transition-state theory on rev-vdW-DF2//r2SCAN+rVV10 gives tetrakis(dimethylamido)zirconium adsorbed on a full inhibitor layer of bis(dimethylamino)dimethylsilane (bound by SiMe2(NMe2)2 + H* → SiC4H12N* + C2H7N; 2.3 per nm²), less one molecule per cell, on hydroxylated m-ZrO2(-111) slab carrying 4.5 bridging OH per nm² (1.33 nm² surface unit cell, gas-phase pressure of 10 Pa) (remark: not checked against measurements; with estimated vibrations) a log10(equilibrium coverage) of the molecularly adsorbed species at 250 °C, as a fraction of sites and with reactions neglected of -6.9.

LAK on r2SCAN geometries predicts that an O atom (bonded to 3 In and 1 Zn; 3.95 Å from the defect) at interstitial H (charge -1; as a hydroxyl; nearest metals Zn at 2.3 Å, In at 2.5 Å, Ga at 2.6 Å, In at 2.8 Å and In at 3.4 Å) in amorphous 3:2:1 indium-gallium-zinc oxide (remark: such values missed their lab check; a learned potential made the glass; it may ionize in a larger cell; metals trap two of the electrons, and in HSE06 such forms are almost never as stable as charge +1) has a NQCC C_Q for ¹⁷O of -1.90 MHz.

PBE0-D3(BJ)//ωB97X-D3(BJ) predicts that the reaction ScF2(g) → ScF(g) + F(g) (remark: not checked against measurements) has a bond strength (BDE, 0 K) of 6.44 eV.

r2SCAN+rVV10 gives the reaction Al* + WCl6(g) → [1 W in Al's place, with 3 Cl adsorbed]* + AlCl3(g) at a top Al atom (originally bonded to 3 O) on bare a-Al2O3 (1.11 nm² supercell) (remark: not checked against measurements; one patch of a glass that a learned potential made) an energy change of the conversion reaction of -2.63 eV.